Simulation summary

* BeNa2H4 (space group P-3m1, no. 164): DFT (r2SCAN) magnetic moment 0.00 μ_B/atom
* double perovskite MoMnBa2O6: DFT-PBE magnetic moment 0.00 μ_B/atom
* NiRhO5As (space group C2/c, no. 15): DFT (r2SCAN) magnetic moment 0.00 μ_B/atom
* rhombohedral AlBiO3: r²SCANh magnetic moment 0.00 μ_B/atom
* AuPdMn (space group I4mm, no. 107): DFT-PBE magnetic moment 0.00 μ_B/atom
* TaLiRb2O4 (space group I-4, no. 82): r²SCAN+rVV10 magnetic moment 0.00 μ_B/atom
* double perovskite strontium yttrium tantalate: DFT (r2SCAN) magnetic moment 0.00 μ_B/atom
* KB2F7 (space group P2_12_12, no. 18): DFT-PBE magnetic moment 0.00 μ_B/atom
* MgGa2GeN4 (space group I-42m): DFT (r2SCAN) magnetic moment 0.00 μ_B/atom
* OsMn2K3H9 (space group P6_3/mmc, no. 194): r²SCAN+rVV10 magnetic moment 0.00 μ_B/atom
* Ga3Cu5La (space group Cmcm, no. 63): DFT (r2SCAN) magnetic moment 0.00 μ_B/atom
* Ga7Rh2Sm (space group I4/mmm, no. 139): DFT (r2SCAN) (remark: 4f moments left out) magnetic moment 0.00 μ_B/atom
* Si2P3H5 (space group R3, no. 146): DFT (r2SCAN) magnetic moment 0.00 μ_B/atom
* LuI2 (space group P-3m1): r²SCAN+rVV10 magnetic moment 0.00 μ_B/atom
* NiAs-type nickel(II) telluride: DFT (r2SCAN) (remark: the magnetic order is undecided) magnetic moment 0.00 μ_B/atom
* Zn3CuNiSb3 (space group P3m1, no. 156): DFT (r2SCAN) magnetic moment 0.00 μ_B/atom
* MnRuOBr4 (space group P2/m): r²SCAN+U+rVV10 magnetic moment 0.00 μ_B/atom
* RuInGa2 (space group Pmn21): DFT (r2SCAN) magnetic moment 0.00 μ_B/atom
* CaMg2S3O12 (space group P6_3/m, no. 176): DFT (r2SCAN) magnetic moment 0.00 μ_B/atom
* CuLiS (space group Ibam, no. 72): HSEsol magnetic moment 0.00 μ_B/atom
* potassium tetraselenoantimonate (K3SbSe4) (space group R3c, no. 161): DFT (r2SCAN) magnetic moment 0.00 μ_B/atom
* VCrMn2O8 (space group Immm, no. 71): r²SCAN+U magnetic moment 0.00 μ_B/atom
* RuLi2SbO6 (space group Pnn2, no. 34): DFT (r2SCAN) magnetic moment 0.00 μ_B/atom
* MgSr (space group Pm-3m, no. 221): DFT (r2SCAN) magnetic moment 0.00 μ_B/atom